| Compound | System | Theory | Remark | Result |
|---|---|---|---|---|
| clean Ge(100)-p(2×2) surface with asymmetric dimers | F atom (bonded to W, and to Ge of the surface) of intact adsorbed WF6, adsorbate coverage of 0.78 per nm² | PBEsol ΔSCF on r²SCAN+rVV10 geometries | its lab check passed, but had no case like this; partly dissociated, with a bond stretched by over 18% | F 1s BE (vs. E<sub>vac</sub> of the adsorbate-free surface, one-point calibration to experiment) 689.43 eV |
| formation of WHBr(CO)<sub>5</sub> from W(CO)<sub>5</sub> and HBr by gas-phase oxidative addition | - | ωB97X-D3(BJ) | the path may end in a higher isomer of the product | Δ<sub>r</sub>S(298 K, 1 bar) -137.1 J/(mol K); ΔZPVE from reactants to products 6.1 kJ mol⁻¹ |
| w-aluminum nitride | vacancy-calcium pair (Va<sub>N</sub>–Ca<sub>Al</sub>), spin state with total moment 0 μB for defect charge 0 and 1 μB for defect charge -1 | DD-r²SCAN | - | configuration-coordinate difference ΔQ between the q = 0 and q = -1 equilibrium geometries 1.56 amu^½ Å; max. atomic displacement, 0/-1 0.14 angstrom |
| the gas-phase ligand exchange IrH2F4 + BH3 → IrH3F3 + BH2F | - | ωB97X-D3(BJ) | - | new B–F bond length in the second product 1.32 angstrom; MBO of the newly formed B–F bond in product 2 1.21; Hirshfeld (stockholder) charge on the second product's B atom 0.26 e |